Calculated properties

- Sc₂SiGeTe₆ [R3]: HSE06+D3(BJ) (remark: without LO-TO splitting) highest Γ-point phonon frequency 435 1/cm
- In₂Ga₃P₃As₂ [R3m]: PBEsol arithmetic mean of the Voigt and Reuss shear moduli 38.06 GPa, E_VRH 96.47 GPa, single-crystal elastic constant C11 124.1 GPa, single-crystal elastic constant C12 42.89 GPa, single-crystal elastic constant C13 36.66 GPa, single-crystal elastic constant C33 141.9 GPa
- Sn₂Zn₂Se₃Te [Cm]: r²SCAN+rVV10 ΔE_f -0.5 eV/atom
- Ti₂CuAl [P4/mmm]: EAM (force field) (remark: doubtful: it relaxed to a cell whose proportions differ from the given one's by over 8%) lowest Γ-point phonon frequency excluding acoustic modes (imaginary reported as negative) 152.7 1/cm